Calculated properties

Q: What does r2SCAN give for Y3MoB7 (Cmcm)?
A: The unscreened plasma energy of free electrons is 1.66 eV, the least unscreened plasma energy over polarisations is 1.47 eV, the lowest plasmon is 18.77 eV, the sunlight absorbed by an opaque piece is 54 %, the daylight through a 10 nm film is 30 % and the width of hyperbolic range is 0.00 eV.

Task: estimate the r2SCAN result for LiNbO3 (C2/c).
Answer: mean electron effective mass 4.40 m_e

Task: estimate the r2SCAN result for CsCl-type RuSi.
Answer: formation energy -0.7 eV/atom
Experiment gives RuSi (phase not stated) a formation enthalpy of -67 kJ/mol (298 K).

Q: What does r2SCAN give for Co21B6Sb2 (Fm-3m)?
A: The mean Bader charge (Co) is 0.10 e, the mean Bader charge (B) is -0.47 e and the mean Bader charge (Sb) is 0.40 e.

Task: estimate the r2SCAN result for Nb2Ir2GaBi (I-42d).
Answer: electron mass (in the ab plane) 0.26 m_e and electron mass (along c) 0.67 m_e

Task: estimate the r2SCAN result for V3Mn2Co (P4/mmm).
Answer: log moment slope with log volume 3.80 and hydrostatic bulk modulus 66.5 GPa

Task: estimate the r2SCAN result for Mg8PtSi2 (C2/m).
Answer: interband ε2 (3 eV) 17 and interband ε2 (5 eV) 4.1

Task: estimate the r2SCAN result for ScRhCuAl (F-43m).
Answer: absorption of a small sphere in water (400 to 700 nm) 20 μm²/μm³ and absorption of a small sphere in water (700 to 1350 nm) 6.8 μm²/μm³